Computed values

Fr3CsPt2H4 in Amm2 | PBEsol | average volume per atom: 25.7 Å3/atom
ScPtGa in P-6m2 | PBEsol | average volume per atom: 16.7 Å3/atom
MgZn2O3 in I-4m2, biaxially strained by +2% in the (001) plane | LDA | average volume per atom: 11.5 Å3/atom
ordered Mg0.2Cd0.2Zn0.6S in R3m, under uniaxial strain of -2% in the [1-100] direction | PBEsol | average volume per atom: 20.8 Å3/atom
ZrSSe in R-3m | r²SCAN+D3(BJ) | average volume per atom: 24.4 Å3/atom
Ba2Ag3In in Cm | PET-OMat-S (machine-learned potential) | average volume per atom: 30.3 Å3/atom
ordered Hf0.5Zr0.5S1.5Se0.5 in Pm | MACE-MPA-0+D3(BJ) (machine-learned potential) | average volume per atom: 22.4 Å3/atom
Ti2ZnN in P63/mmc, +1.2% uniaxial strain along [1-100] | MACE-MPA-0 (machine-learned potential) | average volume per atom: 13.5 Å3/atom
SrAgO2 in P4/mmm | optPBE-vdW | average volume per atom: 15.4 Å3/atom
NbTi2SiC4 in P3m1 | HSE06 | average volume per atom: 12.5 Å3/atom
Na2GaF5 in P4/mmm | PBEsol+D3(BJ) | average volume per atom: 14.3 Å3/atom
Sr2AgZn in Fm-3m | LDA | average volume per atom: 26.7 Å3/atom
RuNi2Ge4 in R-3m | PBEsol | average volume per atom: 14.8 Å3/atom
CaAg2SiSe4 in I222 | HSE06 | average volume per atom: 24.9 Å3/atom
SrCaN12 in F222 | PBEsol | average volume per atom: 13.8 Å3/atom
pyrochlore Lu2Sn2O7 | PET-MAD-S 1.6 (machine-learned potential) | average volume per atom: 12.4 Å3/atom
LaLu2Cu in P4mm | r²SCAN+SOC | average volume per atom: 26.5 Å3/atom
Ti2ZnGe in P4/mmm | PET-MAD-S 1.6 (machine-learned potential) | average volume per atom: 15.2 Å3/atom
WC-type RuB | SG4 | average volume per atom: 9.9 Å3/atom
K5H4F in R-3m | OFR2 | average volume per atom: 20.9 Å3/atom
MgLu2CoO6 in R-3 | r²SCAN+rVV10 | average volume per atom: 10.3 Å3/atom
ScAgTe2 in P3m1 | PBEsol | average volume per atom: 28.0 Å3/atom
Cu2HgSnSeTe3 in Cm | HSE06 | average volume per atom: 29.0 Å3/atom
LaLuCu2O2Se2 in P4mm, biaxially strained by +1% in the (100) plane | MACE-MPA-0 (machine-learned potential) | average volume per atom: 17.8 Å3/atom